Simulation summary

crystal & space group & case & theory & result \\
\hline
Ni$_{3}$Cu$_{2}$Na$_{5}$O$_{10}$ & No. 12 & - & r2SCAN+U & volume per atom 9.9 Å³/atom \\
Li2MnCr2F10 & P42nm & - & r2SCAN+U & volume per atom 11.1 Å³/atom \\
Tl2CoF5 & P4/mmm & - & r2SCAN+U & largest atomic magnetic moment 3.11 μB; spontaneous magnetization 0.00 T; ferromagnetic stabilization energy relative to the lowest competing magnetic order -64 meV per magnetic atom \\
NbAg$_{3}$Se$_{4}$ & No. 215 & gap: HSE06, wavelength: 589, thickness: 500 & r2SCAN+rVV10 with independent particles and HSE06's gap, at long wavelengths & n(0) (IPA) 2.50; long-wavelength birefringence in the independent-particle approximation 0.000 \\